Simulation summary

Task: estimate the LDA result for Sr2HfLaO6 (space group Fm-3m).
Answer: formation energy -3.21 eV per atom

Task: estimate the PBE+U result for RbMgVF6 (space group Imma).
Answer: formation energy -3.45 eV per atom